Computed values

Formula & System & Theory & Remark & Result \\
\hline
a-InGaZnO$_{4}$ & Zn atom (bonded to 4 O; 2.87 Å from the defect) at interstitial H (charge -1; as H on metal; nearest metals Ga at 1.6 Å, Zn at 2.9 Å, Ga at 3.2 Å, In at 3.2 Å and Ga at 3.3 Å) & r2SCAN & such values missed their lab check; a learned potential made the glass; usually not the lowest form at this charge & ⁶⁷Zn quadrupolar coupling constant C_Q 13.8 MHz; EFG asymmetry parameter η 0.62 \\
tricarbonyl(2,3-dimethylbutadiene)ruthenium adsorbed on amorphous SiO2 with 2.1 OSiMe3 and 2.1 OH per nm² & coverage 0.69 per nm², intact & r2SCAN+rVV10 & not checked against measurements; one small patch, and a learned potential made the glass; the surface is metastable, as it has a lower form & adsorption energy (negative if bound) -0.75 eV \\
OH-terminated monoclinic HfO$_{2}$($\bar{1}$11) (2.3 terminal and 2.3 bridging OH nm⁻²) & reaction O-H* + MoO2Cl2 → O-MoO2Cl* + HCl, 1.31 nm² surface unit cell, gas-phase pressure of 10 Pa & transition-state theory on ωB97M-V//r2SCAN+rVV10 & r2SCAN+rVV10 missed its lab check on sticking probabilities; a lower path may exist; with estimated vibrations & log₁₀ of the net reaction rate per surface site (s⁻¹) at 150 °C, side reactions ignored 4.2; log₁₀ of the net reaction rate per surface site (s⁻¹) at 250 °C, side reactions ignored 4.2; log₁₀ of the net reaction rate per surface site (s⁻¹) at 350 °C, side reactions ignored 4.2; log₁₀ of the net reaction rate per surface site (s⁻¹) at 450 °C, side reactions ignored 4.1 \\